Formula  Space group  System  Theory  Remark  Result
Al5Ta3  P4/mmm, No. 123  -  DFT (r2SCAN)  doubtful  electronic density of states near the Fermi level (within about 0.2 eV) 0.356 states/eV per atom
AuInSe2  P3m1, No. 156  -  DFT (PBE)  -  electronic density of states near the Fermi level (within about 0.2 eV) 0.190 states/eV per atom; average vF 3.777 10⁵ m/s
NbSi4Ti  F222, No. 22  -0.8% [100] uniaxial strain  DFT (r2SCAN)  -  electronic density of states near the Fermi level (within about 0.2 eV) 0.245 states/eV per atom
Ta2CuAl  Pmmm  -  DFT-LDA  -  electronic density of states near the Fermi level (within about 0.2 eV) 0.547 states/eV per atom; average vF 4.045 10⁵ m/s
MgPd  Pm-3m, No. 221  fixed PdAl cell  r²SCAN+SOC  -  electronic density of states near the Fermi level (within about 0.2 eV) 0.414 states/eV per atom; average vF 8.038 10⁵ m/s
AgCuIn  I4mm, No. 107  +1% [001] uniaxial strain  DFT (PBE)  -  electronic density of states near the Fermi level (within about 0.2 eV) 0.254 states/eV per atom; average vF 11.89 10⁵ m/s
CoCu  P-6m2, No. 187  biaxially strained by +2.25% in the (10-10) plane  LDA (VWN)  -  electronic density of states near the Fermi level (within about 0.2 eV) 1.125 states/eV per atom; average vF 2.933 10⁵ m/s; spin polarization around the Fermi energy -67.60 %; maximum local spin moment 1.557 μB
CoFe2Ni  P4/mmm, No. 123  -  DFT (PBE)  -  electronic density of states near the Fermi level (within about 0.2 eV) 1.163 states/eV per atom; average vF 2.421 10⁵ m/s; spin polarization around the Fermi energy -75.28 %; maximum local spin moment 2.713 μB